Within DFT (r2SCAN), PdCoO2 on Si(110) is found to have an interfacial energy σ of -5.24 J/m^2.
orthorhombic ThSe₂ (100) deposited on hexagonal MoTe₂ (0001) was studied in r²SCAN+rVV10, where its work of separation per unit area equals 0.243 J/m^2, its shortest distance across the interface equals 3.51 Å and its interface dipole barrier equals 0.445 eV.
Within r²SCAN+rVV10, stannite Cu₂CdSnTe₄ (101) deposited on hexagonal MoTe₂ (0001) is found to have a work of separation per unit area of 0.250 J/m^2, a shortest distance across the interface of 3.67 Å and an interface dipole barrier of 0.402 eV.
Within DFT (r2SCAN), Tm₂Co₂Al intermetallic (Immm) is found to have a ρ of 9.00 g cm⁻³, a signed distance to the hull of all other phases (positive above) of 5 meV per atom and a density of states at the Fermi level of 0.72 per eV per atom.
tetragonal InGaAs₂ (001) [zincblende (100)]/rock-salt MgO (100) was studied in r²SCAN+rVV10 with HSE06 band edges, where its valence band offset of InGaAs₂ with respect to MgO equals 3.08 eV and its conduction band offset of InGaAs₂ with respect to MgO equals -3.06 eV.
cubic CaO (100)/rhombohedral RbTmO₂ (0001) was studied in r²SCAN+rVV10 with HSE06 band edges (remark: 4f levels left out), where its valence band offset of CaO with respect to RbTmO₂ equals -3.01 eV and its conduction band offset of CaO with respect to RbTmO₂ equals -2.82 eV.
tetragonal InGaAs₂ (100) [zincblende (110)] deposited on marcasite-type OsSb₂ (010), coincidence cell 2 was studied in r²SCAN+rVV10, where its work of separation per unit area equals 1.44 J/m^2, its shortest distance across the interface equals 2.56 Å and its interface dipole barrier equals 0.100 eV.
Within r²SCAN+rVV10, monolayer MoSSe (Se side down) on Pd(100) is found to have a work of separation without relaxation of 1.49 J/m^2, an interlayer spacing at the contact of 2.37 Å, a WF of the contact of 5.17 eV and a VL shift on addition of the two-dimensional layer of 0.290 eV.
Within r²SCAN+rVV10 with HSE06 band edges, the TiSi₂ (111) (Fddd)/hexagonal Si₃N₄ (10-10) interface, coincidence cell 2 (remark: this method failed a lab check: a barrier's change between two metals on one substrate) is found to have an electron injection barrier of 3.32 eV and a hole injection barrier of 2.47 eV.
fcc Pt (111) deposited on orthorhombic PbO (100) was studied in r²SCAN+rVV10 (remark: this method failed a lab check: work of separation), where its work of separation per unit area equals 1.18 J/m^2.
Within r²SCAN+rVV10, monoclinic HfSe₃ (101) deposited on trigonal Si₃N₄ (10-10), coincidence cell 2 is found to have a work of separation per unit area of 0.900 J/m^2, a shortest distance across the interface of 1.93 Å and an interface dipole barrier of 0.216 eV.
the Al₀.₃₇₅Ga₀.₆₂₅As₀.₈₁₂₅P₀.₁₈₇₅/AlₓGa₁₋ₓAs (x = 0.1875) heterojunction on GaAs(001) was studied in HSE06 + spin-orbit coupling, where its conduction band offset of Al₀.₁₈₇₅Ga₀.₈₁₂₅As with respect to Al₀.₃₇₅Ga₀.₆₂₅As₀.₈₁₂₅P₀.₁₈₇₅ equals -0.185 eV, its valence band offset of Al₀.₃₇₅Ga₀.₆₂₅As₀.₈₁₂₅P₀.₁₈₇₅ with respect to Al₀.₁₈₇₅Ga₀.₈₁₂₅As equals -0.165 eV, its calculated Eg(Al₀.₃₇₅Ga₀.₆₂₅As₀.₈₁₂₅P₀.₁₈₇₅) equals 1.88 eV and its calculated Eg(Al₀.₁₈₇₅Ga₀.₈₁₂₅As) equals 1.53 eV.